{"formula": "NaCrSe2", "sg": "R-3m", "case": "+1.5% uniaxial strain along [1-100], other dimensions held", "xc": "LDA", "remark": "doubtful", "electron band mass [mₑ]": 0.34}
{"formula": "TiGeO4", "sg": "No. 47", "case": "uniaxial strain ε = +1% along [100]", "xc": "PW91", "electron band mass [mₑ]": 0.45}
{"formula": "Pd3Nb2Se8", "sg": "Pbam", "case": "-1.2% biaxial strain in the (010) plane", "xc": "PBE", "electron band mass [mₑ]": 0.50}
{"formula": "MgS", "sg": "P63mc", "xc": "PBEsol", "electron band mass [mₑ]": 0.25}
{"formula": "La2O2Se", "sg": "No. 164", "case": "uniaxial strain ε = -2% along [0001]", "xc": "TPSS", "electron band mass [mₑ]": 0.86}
{"formula": "Al4PAs3", "sg": "Amm2", "xc": "PBEsol+SOC", "electron band mass [mₑ]": 0.30}
{"formula": "ZrPtS2Se2", "case": "sheet, +1.5% biaxial strain in its plane", "xc": "GFN1-xTB (tight binding)", "remark": "doubtful: this method may have relaxed the cell to another structure than the given one", "electron band mass [mₑ]": 0.66}
{"formula": "B2PN", "sg": "No. 115", "xc": "r2SCAN", "electron band mass [mₑ]": 0.31}
{"formula": "PbSi2N4", "sg": "No. 122", "xc": "PBEsol", "electron band mass [mₑ]": 0.27}
{"formula": "GeBiSbTe4", "case": "free-standing 2D crystal", "xc": "PBEsol", "electron band mass [mₑ]": 0.09}
{"formula": "GeSi5N8", "sg": "No. 82", "case": "(110) in-plane biaxial strain of -1%", "xc": "GLLB-SC", "electron band mass [mₑ]": 0.69}
{"formula": "Al2TeSe", "sg": "No. 160", "xc": "LDA+SOC", "electron band mass [mₑ]": 0.34}
{"formula": "HfZrBr8", "sg": "No. 3", "case": "with the lattice vectors of HfZrCl8", "xc": "PBE", "electron band mass [mₑ]": 1.55}
{"formula": "ScAlN2", "sg": "No. 33", "case": "(100) in-plane biaxial strain of -0.75%", "xc": "LDA", "electron band mass [mₑ]": 1.14}
{"formula": "Sn2SSe3", "sg": "No. 164", "case": "(0001) in-plane biaxial strain of -1.5%", "xc": "PBE+D3(BJ)", "electron band mass [mₑ]": 0.30}
{"formula": "andalusite (Al2SiO5)", "xc": "PBEsol", "electron band mass [mₑ]": 0.44}
{"formula": "wurtzite AlN", "case": "uniaxial strain ε = +0.8% along [0001]", "xc": "PBE", "electron band mass [mₑ]": 0.29}
{"formula": "GeSi2O6", "sg": "No. 21", "case": "uniaxial strain ε = +0.5% along [100]", "xc": "PBE", "electron band mass [mₑ]": 0.54}
{"formula": "Cs2Tl2I3Cl3", "sg": "No. 160", "case": "(0001) in-plane biaxial strain of -0.5%", "xc": "PBEsol", "electron band mass [mₑ]": 0.22}
{"formula": "KNaSbNbO6", "sg": "No. 216", "xc": "mBJ", "electron band mass [mₑ]": 0.34}
{"formula": "BaSrHf2O6", "sg": "No. 123", "case": "uniaxial strain ε = +1% along [110]", "xc": "r2SCAN", "electron band mass [mₑ]": 0.49}
{"formula": "YAlN2", "sg": "No. 156", "xc": "WC", "electron band mass [mₑ]": 0.25}
{"formula": "Cs2PbSnI6", "sg": "No. 83", "xc": "mBJ", "electron band mass [mₑ]": 0.18}
{"formula": "YScGaN3", "sg": "Imm2", "xc": "PBEsol", "electron band mass [mₑ]": 0.34}